DFT results

[r2SCAN on r2SCAN+rVV10 geometries] fluorosilicate glass (SiOF) with 7% F (modelled as Si36F8O68), one HCl molecule, at one cell's lowest site, centred 3.12 Å from the nearest atom of the undisturbed glass, closest contact H to F 2.01 Å (remark: not checked against measurements; the glass is a bond-switching model): solution energy (from the free gas, negative if bound) = -0.23 eV
[HSE06] IGZO (P2/m), Pt_Ga center, Ga and Zn ordered in rows, charge 0, spin 1/2, about Cs symmetry, nucleus: O with 2 Zn at 1.97 Å, 1 Ga at 2.02 Å and 1 Pt at 2.18 Å, 2.18 Å from the atom with the most spin: principal ¹⁷O hyperfine value (smallest in size) = -65.3 MHz, principal ¹⁷O hyperfine value (middle in size) = -65.8 MHz, principal ¹⁷O hyperfine value (largest in size) = -181 MHz, core-polarization part of the isotropic ¹⁷O hyperfine coupling = 32.3 MHz
[CCSD(T)//PBE0-D3(BJ)] gas-phase reaction SiH(NMe2)3 → Si(NMe2)3 + H: bond dissociation enthalpy at 298 K = 396.4 kJ/mol
[rev-vdW-DF2] dissociation of Si(CH3)2(OC(CH3)(CHC(CH3)(O)))* into Si(CH3)(OC(CH3)(CHC(CH3)(O)))* and CH3* on Ir(111) (remark: not checked against measurements): reaction energy (each species adsorbed separately) = -0.39 eV
[scalar-relativistic PBE0] Nb–Sb pair (neutral atoms, isolated), lowest-energy spin-unrestricted solution found (remark: unlike r2SCAN's): net number of unpaired spins (0.4 Å apart) = 0.00, net number of unpaired spins (0.45 Å apart) = 0.00
[r2SCAN+rVV10] polar Pca2₁ phase of HfO2 with 6.25 cat.% Dy and compensating vacancies on 1.56% of O sites, stress-free, Hf30Dy2O63 SQS supercell, one configuration (remark: not checked against measurements): Hill bulk modulus = 219 GPa, Hill shear modulus = 110 GPa
[transition-state theory with Eckart tunneling on r2SCAN-D4//ωB97X-D3(BJ)] gas-phase reaction MoOF4 + Si(NH2)(OSiH3)3 → Mo(NHSi(OSiH3)3)(OH)F4, second reactant: a molecular model of an amino group on oxide; surface modeled: silicon oxynitride (remark: not checked against measurements): log10 of the rate constant in cm³ molecule⁻¹ s⁻¹ (100 °C, high-pressure limit) = -32.2, log10 of the rate constant in cm³ molecule⁻¹ s⁻¹ (200 °C, high-pressure limit) = -29.1, log10 of the rate constant in cm³ molecule⁻¹ s⁻¹ (300 °C, high-pressure limit) = -27.0, log10 of the rate constant in cm³ molecule⁻¹ s⁻¹ (400 °C, high-pressure limit) = -25.4
[rev-vdW-DF2] pseudomorphic Ag on Au(110) (remark: the same calculation in r2SCAN+rVV10 missed its lab check on wetting): energy per atom to add monolayer 1 from the unstrained bulk metal (negative if it wets) = -0.13 eV, energy per atom to add monolayer 2 from the unstrained bulk metal = 0.03 eV, energy per atom to add monolayer 3 from the unstrained bulk metal = -0.04 eV, change in surface energy from the first monolayer, against the bulk metal = -0.18 J/m², binding energy per atom of the first monolayer against free atoms (positive if bound) = 2.90 eV, energy per atom to bury the first monolayer under the substrate's top layer = -0.01 eV
[r2SCAN+rVV10] shorted Hf0.5Zr0.5O2 FeCAP (Pca21 phase, (001) orientation) with TaN(110) on both sides, 8 cation planes thick, ordered alloy, rock-salt TaN strained to fit the film, abrupt single-domain model, polarization counted from cubic fluorite, at the interface that the polarization points away from (remark: not checked against measurements; the film reconstructed here): areal density of contacts from the film's Hf to the electrode's N = 3.8 per nm², shortest length of contacts from the film's Hf to the electrode's N = 2.52 Å, mean length of contacts from the film's Hf to the electrode's N = 2.61 Å, areal density of contacts from the film's Zr to the electrode's Ta = 12.6 per nm², shortest length of contacts from the film's Zr to the electrode's Ta = 2.88 Å, mean length of contacts from the film's Zr to the electrode's Ta = 3.50 Å
[PBEsol] antipolar orthorhombic (Pbca) Hf0.5Zr0.5O2 with Ge on 6.25% of the cation sites, clamped to the polar phase's (111) plane at +1% biaxial strain, in its own lowest orientation, one quasi-random Hf15Zr15Ge2O64 cell (remark: not checked against measurements): shortest edge of the pseudocubic cell = 5.019 Å, middle edge of the pseudocubic cell = 5.072 Å, longest edge of the pseudocubic cell = 5.240 Å
[HSE06 on r2SCAN+rVV10 geometries] ZrO2 with the monoclinic P21/c structure, Zn acceptors on 3.12% of the cation sublattice, O-site vacancies (1.56%) providing charge compensation, epitaxial constraint: polar phase (001), biaxial strain 0%, orientation of lowest energy for this phase, 1 SQS, Zr31ZnO63 (remark: not checked against measurements): calculated band gap (counting any defect levels) = 5.30 eV
[B2GP-PLYP-D3(BJ)//ωB97X-D3(BJ)] gas-phase EI fragmentation pathway PO2Cl + e⁻ → PO2 + Cl⁺ + 2e⁻ (remark: not checked against measurements): thermochemical threshold energy at 0 K = 16.25 eV
[r2SCAN+rVV10//rev-vdW-DF2] the reaction CCCCC* → CCC* + C2* on Ru/Si-terminated CsCl-type RuSi(110) (remark: the same calculation in rev-vdW-DF2 missed its lab check; the surface itself rearranges): activation barrier from the adsorbed reactant = 1.58 eV
[transition-state theory on r2SCAN+rVV10] Mo native oxide, modeled as a-MoO3 with 4.1 OH/nm², reaction O-H* + HfCp2Me2 → O-Hf(C5H5)Me2* + CpH (HfCp2Me2 = bis(cyclopentadienyl)dimethylhafnium), supercell area 1.46 nm², p_gas = 10 Pa (remark: this method missed its lab check on sticking probabilities; an upper limit; from a constrained structure, not a true saddle; one patch of a glass that a learned potential made; with estimated vibrations): log10 of the net rate per site in s⁻¹, ignoring competing reactions (150 °C) = -5.4, log10 of the net rate per site in s⁻¹, ignoring competing reactions (250 °C) = -4.7, log10 of the net rate per site in s⁻¹, ignoring competing reactions (350 °C) = -4.3, log10 of the net rate per site in s⁻¹, ignoring competing reactions (450 °C) = -3.9
[r2SCAN with semicore states] a-In–Ga–Zn–O with cation ratio In:Ga:Zn = 2:1:2, O atom (bonded to 2 In and 1 Ga at 1.83 to 2.21 Å), defect-free quenched configuration #3 (remark: such values missed their lab check; a learned potential made the glass): quadrupole coupling C_Q of ¹⁷O = 4.47 MHz
[PBE0-D3(BJ)/SMD//B3LYP-D4] wet-etch step in which HF in water breaks the Al-F bond of AlF2(H2O)3-F, 3 additional explicit waters, etchant concentration 1 mol/L, via initial coordination of the entering group to the metal (remark: this method missed its lab check; the change with temperature is unreliable; ωB97M-V's barriers on metals are below measured ones): log10 of the Eyring rate per bond in s⁻¹ (80 °C, 1 mol/L of etchant) = 7.5